{"compound": "TaSi2", "space_group": "P6222", "system": "O trapped at a vacancy of Ta, O next to 3 Si", "method": "r2SCAN", "minimum O-Si distance [Å]": 1.75, "d(O–V_Ta) with the vacancy at the nearest ideal Ta site [Å]": 1.35}